formula; symmetry; system; functional; remark; result; observed
Co₂CaAs₂; I4/mmm; -; r2SCAN; -; atomic volume 16 Å³/atom; -
Cd₃MgSeTe₃; P3m1; under biaxial strain of -1.2% in the (0001) plane; HSE06; -; relative change in the (0001) interplanar spacing 0.975 %; -
Mg₂EuGe₂; I4/mmm; -; PET-OMat-S (machine-learned potential); -; "elastic stiffness coefficient c44 25.29 GPa; ν_VRH 0.256; v_L (polycrystal) 4.113 km/s; S-wave velocity of the polycrystalline material 2.356 km/s; Debye temperature derived from elastic moduli 274.6 K"; -
NiCr₃; Pm3̄n; -; MS-PBEl; -; "reflectivity R(λ = 589 nm) 70.71 %; index of refraction at 589 nm 3.533; absorption index k at 589 nm 5.263; index of refraction at 193 nm 0.828; absorption index k at 193 nm 2.428"; -
MgHg₅S₃Se₃; P3m1; -; r2SCAN; -; "crystal density 6.891 g/cm3; average distance from each atom to its closest neighbor 2.577 angstrom; unit-cell parameter a 4.262 angstrom; lattice constant c 20.84 angstrom; Mg-site bond length averaged over the 4 nearest neighbours 2.548 angstrom"; -
CuRhCa₃; P2₁/m; under biaxial strain of -1.6% in the (100) plane; PBEsol+DMFT; -; "largest long-lived d-shell local moment in the paramagnetic state 0.008 μ_B; largest instantaneous d-electron local moment 0.873 μ_B; ratio of the quasiparticle effective mass to the band mass 1.011"; -
ordered Cd₀.₃₇₅Hg₀.₆₂₅O; P1; 4 GPa; r2SCAN+D3(BJ); -; "distance from Cd to its farthest first-shell neighbor 2.417 angstrom; volume strain ε_V -4.084 %"; -
SnPb₄STe₄; R3̄m; -; HSE06; doubtful: it includes the strain energy of another functional's geometry; formation enthalpy -0.4 eV/atom; -
rhombohedral Al₄C₃; -; -; r2SCAN; -; direction-averaged hole mass m_h (harmonic mean) 0.751 m₀; -
NaKFrAs; P3̄m1; -; PBEsol; -; "isotropic shear modulus μ (Hill approximation) 5.38 GPa; Hill-averaged Young's modulus 12.80 GPa; elastic stiffness coefficient c11 27.96 GPa; elastic stiffness coefficient c12 7.99 GPa; elastic stiffness coefficient c13 3.54 GPa; elastic stiffness coefficient c33 3.81 GPa"; -
CdZn₂S₃; Cmc2₁; -; LAK; doubtful: it includes the strain energy of another functional's geometry; formation enthalpy -1.0 eV/atom; -
TiBi2FeO6; R3; -; rev-vdW-DF2+U; -; max. atomic spin moment m_s 3.704 μ_B; -
CdHgSTe; R3m; under biaxial strain of -1% in the (0001) plane; rev-vdW-DF2; without LO-TO splitting; highest phonon wavenumber at q = 0 (without LO–TO splitting) 247 1/cm; -
ordered Hg₀.₅Zn₀.₅Se; Cm; Cm atomic arrangement with 54% mixed pairs; PET-OMAD-S (machine-learned potential); -; formation enthalpy -0.4 eV/atom; -
Pt₅Rh; Cmmm; -; r2SCAN; -; bulk modulus B 273 GPa; -
MoTaS₂Se₂; R3m; -; SG4; -; near-Fermi-level density of states (DOS, window half-width ≈ 0.2 eV) 0.431 states/eV per atom; -
BeCd₄S₅; I4̄m2; -; r2SCAN; -; atomic volume 23 Å³/atom; -
Ni₆CrW; Pmm2; -2% uniaxial strain parallel to [010]; PBEsol; -; "near-Fermi-level density of states (DOS, window half-width ≈ 0.4 eV) 0.903 states/eV per atom; max. atomic spin moment m_s 1.152 μ_B; elastic strain energy 4.975 meV per atom; uniaxial stress (tension positive) -7.513 GPa"; -
Rh₃Ti; P6₃/mmc; -; r2SCAN; -; "crystal density 10.59 g/cm3; average distance from each atom to its closest neighbor 2.678 angstrom; unit-cell parameter a 5.459 angstrom; lattice constant c 4.334 angstrom; Ti-site bond length averaged over the 12 nearest neighbours 2.706 angstrom"; Rh3Ti (Pm-3m): density 10.51 g/cm³
Hf₂SnPb₃O₉; P4/mmm; 1.5 GPa; LDA; doubtful; electron effective mass m* 0.28 m₀; -
Mn₃V₆TiZr₂; Immm; uniaxial strain ∥ [001]: +1%, transverse dimensions constant; BLYP; -; near-Fermi-level density of states (DOS, window half-width ≈ 0.4 eV) 1.091 states/eV per atom; -
Sc4P2Se3; C2/m; -; SevenNet-0 (machine-learned potential); -; lowest q = 0 optical phonon frequency ν_opt (minus sign if imaginary) 83.35 1/cm; -
CaRhF6; R-3m; -; TM; -; magnetization M 0.1 Bohr magnetons per atom; -
Zr₃TiC₂Sn₂; P3m1; -; optB86b-vdW; -; near-Fermi-level density of states (DOS, window half-width ≈ 0.2 eV) 0.441 states/eV per atom; -